When MgCaSrSe₃ [#15] is calculated with r²SCAN, the mean atomic volume is 26 Å³ per atom. We ran HSE on AgLaMg₄ [#123] (using the Mg₄ScAg cell parameters) and found that its density of states N(E) averaged over approximately E_F ± 0.2 eV is 0.455 states/eV per atom. When SnHf₃S₈ [#3] is calculated with HSE (remark: doubtful: it includes the strain energy of another functional's geometry), the E_f is -1.3 eV/atom. When BaSrMg4 [F-43m] is calculated with GGA-PBEsol, the mean atomic volume is 32 Å³ per atom.